| crystal | system | functional | remark | result |
|---|---|---|---|---|
| amorphous Si3N4 functionalized with fluorine at 4.3 atoms/nm² and NH at 4.3 groups/nm² | RuO4 adsorbed, supercell area of 1.16 nm² | transition-state theory on r2SCAN+rVV10 | not checked against measurements; one patch of a glass that a learned potential made; the slab has a lower form | Arrhenius activation energy of molecular desorption (250 °C) 0.47 eV; log10 of the prefactor of molecular desorption in s⁻¹ (250 °C) 15.2; log10 of the rate constant of molecular desorption in s⁻¹ (150 °C) 9.6; log10 of the rate constant of molecular desorption in s⁻¹ (250 °C) 10.7; log10 of the rate constant of molecular desorption in s⁻¹ (350 °C) 11.4; log10 of the rate constant of molecular desorption in s⁻¹ (450 °C) 11.9 |
| free pair of neutral bromine and cesium atoms | lowest state found, impact parameter b = 0, vs. Ecm | scalar-relativistic Hartree-Fock | not checked against measurements | distance of closest approach (at 1000 eV) 0.693 Å; distance of closest approach (at 3000 eV) 0.4849 Å |
| gaseous CoF4 | name: cobalt tetrafluoride | B2GP-PLYP-D3(BJ)//ωB97X-D3(BJ) | not checked against measurements; the double hybrid and the other functionals disagree; a ground state's spin is unsure | adiabatic ionization energy 15.19 eV |
| amorphous InGaZnO4 of low density (5.53 g/cm³) | nearest metal to an H on metal at interstitial H (charge -1) | LAK on r2SCAN geometries | such values missed their lab check; a learned potential made the glass; most sites include a lasting rearrangement of the glass; most sites probably have a lower form | size of the quadrupole coupling C_Q of ⁷¹Ga (mean over 7 sites where that is Ga) 21.2 MHz; size of the quadrupole coupling C_Q of ⁷¹Ga (lowest of 7 sites where that is Ga) 7.5 MHz; size of the quadrupole coupling C_Q of ⁷¹Ga (highest of 7 sites where that is Ga) 34.0 MHz; scatter (1σ) of the size of the quadrupole coupling C_Q of ⁷¹Ga (over 7 sites where that is Ga) 9.3 MHz; size of the quadrupole coupling C_Q of ⁷¹Ga (mean over the 3 sites where it's bonded to 3 O and 1 H) 29.5 MHz; size of the quadrupole coupling C_Q of ⁷¹Ga (mean over the 4 sites where it's bonded to 4 O and 1 H) 14.9 MHz |